{"formula": "doped diamond (C) sample (dopant B, dopant density 10^19.05/cm³, growth temp. 1700 °C)", "xc": "VASP (PBEsol)", "remark": "an upper limit", "log10 of the compensating charge per cm³": 12}
{"formula": "WS2 containing 10^20.6 Ta atoms/cm³, grown at 1100 °C and anion richness 0.6 (0 = anion-poor, 1 = anion-rich)", "xc": "VASP (PBEsol with hybrid band edges)", "remark": "an upper limit", "log10 of the compensating charge per cm³": 12}
{"formula": "MoS2 containing 10^20.5 Nb atoms/cm³, grown at 1100 °C and anion richness 0.3 (0 = anion-poor, 1 = anion-rich)", "xc": "Our DFT code (r2SCAN)", "remark": "an upper limit", "log10 of the compensating charge per cm³": 12}
{"formula": "SnS containing 10^19.25 Tl atoms/cm³, grown at 250 °C and anion richness 1 (0 = anion-poor, 1 = anion-rich)", "xc": "Our DFT code (r2SCAN)", "remark": "an upper limit", "log10 of the compensating charge per cm³": 12}
{"formula": "SnO, doped with 10^17.2 cm⁻³ Na, grown at 450 °C with anion share 1", "xc": "VASP (PBEsol with hybrid band edges)", "remark": "an upper limit", "log10 of the compensating charge per cm³": 12}
{"formula": "Cu2O containing 10^15.8 Sr atoms/cm³, grown at 620 °C and anion richness 0.8 (0 = anion-poor, 1 = anion-rich)", "xc": "HSE06 defect energies with PBEsol corrections", "remark": "an upper limit", "log10 of the compensating charge per cm³": 12}
{"formula": "SnSe containing 10^15.3 K atoms/cm³, grown at 320 °C and anion richness 1 (0 = anion-poor, 1 = anion-rich)", "xc": "HSE (33% exact exchange) defect energies in mass action", "remark": "an upper limit", "log10 of the compensating charge per cm³": 12}
{"formula": "magnesium-doped CuGaO2 with a dopant concentration of 10^19.7 cm⁻³, grown at 1100 °C with anion and copper shares of 0.55 and 1 respectively", "xc": "VASP (PBEsol)", "log10 of the compensating charge per cm³": 17.14}